alpha-AlF3 (01-12) slab with one surplus AlF3 formula unit on the surface, reaction Al* + 3 F* + 3 SiCl4(g) → AlCl3(g) + 3 SiFCl3(g) at the added Al atom (originally bonded to 5 F), 1.92 nm² slab cell; ωB97M-V//r2SCAN+rVV10 (remark: r2SCAN+rVV10 missed its lab check on which materials etch); overall reaction energy, normalized per atom removed 2.41 eV
NiCl2(s) [R-3m], etch reaction NiCl2(s) + iPrOH(g) → NiCl(OiPr)(g) + HCl(g); RPBE//r2SCAN+rVV10 (remark: only r2SCAN+rVV10 has a lab check's verdict); overall reaction energy, normalized per atom removed 1.40 eV
(110)-oriented α-PdCl2, reaction Pd* + 2 Cl* + 2 NH3(g) → Pd vacancy + PdCl2(NH3)2(g) at a top Pd atom (originally bonded to 4 Cl), 1.55 nm² slab cell; rev-vdW-DF2//r2SCAN+rVV10 (remark: not checked against measurements); overall reaction energy, normalized per atom removed 1.08 eV
YF3(010) surface, reaction Y* + 3 F* + CH3OH(g) → Y vacancy + YF2(OCH3)(g) + HF(g) at a top Y atom (originally bonded to 8 F), 1.66 nm² slab cell; rev-vdW-DF2//r2SCAN+rVV10 (remark: r2SCAN+rVV10 missed its lab check on which materials etch); overall reaction energy, normalized per atom removed 6.14 eV